At the GFN1-xTB (tight binding) level, B$_{6}$N$_{3}$As$_{2}$P (P31m, trigonal) shows a polycrystalline longitudinal sound velocity of 9.828 km s⁻¹, an isotropic aggregate V$_{S}$ of 5.777 km s⁻¹ and a θ$_{D}$ from the mean sound velocity of 900.3 K.
At the HSE06 level, a nanosheet of Bi$_{6}$Te$_{6}$Se$_{2}$S shows an ionization energy of 5.96 eV.
At the PBEsol level, a neutral Hg-on-S antisite (5-fold site) in Ba2CuHgS4 (P4/mmm) (32-atom cell, from the pure elements) shows a defect formation energy of 1.76 eV.
At the MACE-MPA-0 (machine-learned potential) level, Ti$_{2}$NBr (P$\bar{6}$m2, hexagonal) (remark: without LO-TO splitting) shows a highest phonon wavenumber at q = 0 (without LO–TO splitting) of 297 cm^-1.
According to PET-OMAD-S+D3(BJ) (machine-learned potential), Hf2Zr3S10 (C2/m) has a volume of 20.4 Å³/atom.
According to LDA, a nanosheet of BiNbSe$_{4}$ has a workfunction of 5.75 eV.
According to r2SCAN, zinc-blende Si$_{0.5}$Ge$_{0.5}$ has a highest zone-center phonon frequency of the computed cell of 417.1 cm^-1 and a mixing enthalpy (reference states: Ge and Si, both in space group Fd$\bar{3}$m) of 22.72 meV atom⁻¹.
At the LDA level, the (100) surface of Mn$_{2}$CuSn (Ama2, orthorhombic) (4.3 Å thick film) shows a magnetic moment of 1.86 μB per atom.
According to LDA, a nanosheet of 1T-TiSe$_{2}$ (P$\bar{3}$m1, trigonal) (layer count 5) has a cleaving energy of 0.33 J m⁻².
According to HSE06@PBE, CdHg2ZnS4 (Cm) has a theoretical energy band gap of 1.22 eV.
At the r2SCAN+D4 level, the (0001) surface of alpha-quartz SiO2 (P3221) (11.0 Å film) shows a theoretical energy band gap of 4.22 eV. Measurements on bulk SiO2 (quartz, P3121) find a band gap of 9.0 eV (approximate).
At the WC level, the (110) surface of Al$_{2}$MnCu (P4/mmm, tetragonal) (7.9 Å thick film) (remark: doubtful: it includes the strain energy of another functional's geometry) shows a specific surface energy of 1.71 J m⁻².
According to PBE, the (10-11) surface of Os (P63/mmc) (12.5 Å film) has an average nearest-neighbor distance ⟨d$_{NN}$⟩ of 2.637 Å, a film thickness t from the outermost nuclear positions of 10.59 Å and a minimum interatomic distance of 2.566 Å.
According to PBE, ZnCdGe$_{2}$P$_{4}$ (I$\bar{4}$, tetragonal) has a volume of 21.8 Å³/atom.
At the PBEsol level, Ti$_{2}$V$_{2}$Si$_{3}$Ge (Fmm2, orthorhombic) shows a near-Fermi-level density of states (DOS, window half-width ≈ 0.4 eV) of 0.646 states/eV per atom and a mixing energy relative to TiVGe$_{2}$ and TiVSi$_{2}$ in the Pmm2 structure of 7.325 meV atom⁻¹.
According to PBEsol, the (001) surface of cotunnite-type CaF$_{2}$ (7.0 Å thick film) has an ionization energy of 8.11 eV. When CaF2 (Fm-3m) is measured, the ionisation energy is 11.96 eV (printed as work function, Fermi energy plus half the gap).
According to PBE, Hf$_{2}$ZrTiCu$_{4}$Si$_{8}$ (I4mm, tetragonal) has a D$_{calc}$ of 6.729 g/cm³, an average nearest-neighbor distance ⟨d$_{NN}$⟩ of 2.527 Å, a lattice constant a of 5.197 Å, a cell parameter along the c axis of 17.81 Å, an average distance from Zr to its 12 nearest neighbors of 2.818 Å and an average distance from Ti to its 12 nearest neighbors of 2.804 Å.
According to PBE, cubic perovskite CsCaCl3 (Pm-3m) has a volume of 32.7 Å³/atom.
According to PBEsol, ordered MgTe$_{0.5}$Se$_{0.5}$ (P$\bar{4}$m2, tetragonal) has a theoretical energy band gap of 1.82 eV.
According to LDA, Mn2AlAs (P21) has a theoretical energy band gap of 0.00 eV.
According to PBE, MoB$_{4}$ (Immm, orthorhombic) (remark: doubtful: it includes the strain energy of another functional's geometry) has an E$_{f}$ of -0.17 eV/atom.
According to MACE-MPA-0 (machine-learned potential), In5GaP2As4 (Pm) has a volume of 27.6 Å³/atom.
According to rev-vdW-DF2, the (100) surface of ThSb$_{2}$ (P4/nmm, tetragonal) (8.7 Å thick film) has a near-Fermi-level density of states (DOS, window half-width ≈ 0.2 eV) of 0.700 states/eV per atom.
According to PBE, Ge substituting for Ga in GaBSb2 (R3m) (14.3% Ge) (remark: doubtful) has a near-Fermi-level density of states (DOS, window half-width ≈ 0.4 eV) of 0.168 states/eV per atom.